{"formula": "Pb2TeS", "sg": "P4/mmm", "xc": "r2SCAN meta-GGA", "density [g/cm³]": 7.657, "mean distance to the nearest neighbour [Å]": 3.145, "lattice constant a [Å]": 4.447, "lattice constant c [Å]": 6.294, "mean distance from the Pb site to its 6 nearest neighbours [Å]": 3.146}
{"formula": "TaVNi4", "sg": "Pmmn", "xc": "HSE06 hybrid DFT", "theoretical band gap [eV]": 0.00}
{"formula": "LiZrIrSi", "sg": "F-43m", "xc": "TPSS", "hole mass (harmonic mean over directions) [m_e]": 0.676}
{"formula": "Nb4Ru4CN3", "sg": "Pmm2", "xc": "r2SCAN meta-GGA", "volume [Å³ per atom]": 12.0}
{"formula": "Pt3SSe5", "sg": "P31m", "case": "+1% uniaxial strain parallel to [11-20]", "xc": "r2SCAN+D3(BJ)", "mean transverse strain [%]": -0.541}
{"formula": "Pb2AlTaO6", "sg": "P4/mmm", "case": "ordered, space group P4/mmm, 33% unlike pairs", "xc": "DFT (PBEsol)", "energy relative to the Fm-3m order [meV/atom]": 8.983}
{"formula": "Fe2InN", "sg": "P6_3/mmc", "xc": "DFT (PBEsol)", "bulk modulus [GPa]": 184}
{"formula": "PdPbF6", "sg": "R-3m", "xc": "PBEsol+DMFT", "largest lasting moment of a d shell in the paramagnet [μB]": 0.049, "largest instantaneous moment of a d shell [μB]": 1.020}
{"formula": "MgVO3", "sg": "Cmcm", "case": "-3% biaxial strain in the (010) plane, other dimensions held", "xc": "r2SCAN meta-GGA", "largest spin moment on one atom [μB]": 1.015, "median energy of the optical transitions [eV]": 7.597, "energy relative to the unstrained cell [meV/atom]": 24.21, "mean in-plane stress, positive in tension [GPa]": -9.572}
{"formula": "Ba4NiAgO8", "sg": "Cmmm", "case": "-1% uniaxial strain along [100]", "xc": "PBEsol+DMFT", "largest lasting moment of a d shell in the paramagnet [μB]": 0.103, "largest instantaneous moment of a d shell [μB]": 1.206, "mass enhancement of the quasiparticles": 1.126}
{"formula": "Hf2NbSe3Te3", "sg": "P3m1", "xc": "rev-vdW-DF2", "volume [Å³ per atom]": 26.0}
{"formula": "Zn3Ga2Se6", "sg": "R3", "case": "-1% (10-10) biaxial strain", "xc": "r2SCAN meta-GGA", "lattice constant c [Å]": 19.16, "density [g/cm³]": 5.170, "mean distance to the nearest neighbour [Å]": 2.402, "shortest distance from Ga to its first shell of neighbours [Å]": 2.415, "longest distance from Ga to its first shell of neighbours [Å]": 2.433, "strain normal to the (10-10) plane [%]": 0.735}
{"formula": "TiRh4In3", "sg": "I4/mmm", "xc": "r2SCAN-L", "density of states within about 0.2 eV of the Fermi level [states/eV per atom]": 0.452}
{"formula": "K2CaZrSe4", "sg": "P2/m", "xc": "PET-MAD-S 1.6 (machine-learned potential)", "formation energy [eV per atom]": -1.78}
{"formula": "CCl3F3Sn", "sg": "C2/m", "xc": "HSE06+D3", "remark": "doubtful", "electron effective mass [electron masses]": 2.51}
{"formula": "BaCuCrAs2", "sg": "I-4m2", "case": "↑↑ spin arrangement", "xc": "r2SCAN meta-GGA", "magnetic moment [μB per atom]": 0.60}